Simulation summary

r2SCAN+rVV10 on rescaled r2SCAN geometries gives S trapped at a vacancy in Rh in Fm-3m (vacancies in equilibrium, under 1 bar of S2, if no compound forms) (remark: not checked against measurements) a log10 of the equilibrium concentration of dissolved S in atoms per host atom at 100 °C of -7.1, a log10 of the equilibrium concentration of dissolved S in atoms per host atom at 400 °C of -5.5 and a log10 of the equilibrium concentration of dissolved S in atoms per host atom at 800 °C of -4.7.